DFT results

α-phase Ga2O3 (space group R-3c) with 3.12% of the Ga atoms replaced by Ge (1.3×10²¹ cm⁻³), neutral dopants on a regular lattice, r2SCAN cell of the dopant-free crystal, SOC off
functional: TASK on r²SCAN geometries
remark: not checked against measurements
Fermi level above the conduction band edge: 1.190 eV

InN (P63mc) with Sn on 2.78% of the In sites (8.9×10²⁰ cm⁻³), periodic array of neutral dopants, at the undoped r2SCAN lattice, no spin-orbit coupling
functional: LAK on r²SCAN geometries
remark: not checked against measurements
Fermi level above the conduction band edge (undoped host with as many electrons in rigid bands): 1.516 eV
density of states at the Fermi level (undoped host with as many electrons in rigid bands): 1.6e+21 per eV per cm³

BP:S (F-43m, [S] = 1.3×10²¹ cm⁻³, 3.12% of the P sublattice), neutral dopants on a regular lattice, r2SCAN cell of the dopant-free crystal, SOC off
functional: DFT (r2SCAN)
remark: not checked against measurements
Fermi level above the conduction band edge (undoped host with as many electrons in rigid bands): 0.304 eV
density of states at the Fermi level (undoped host with as many electrons in rigid bands): 6.9e+21 per eV per cm³

BAs:S (F-43m, [S] = 2.3×10²¹ cm⁻³, 6.25% of the As sublattice), neutral dopants on a regular lattice, r2SCAN cell of the dopant-free crystal, SOC off
functional: HSE06 on r²SCAN geometries
remark: not checked against measurements; the Fermi level is uncertain
Fermi level above the conduction band edge: 0.434 eV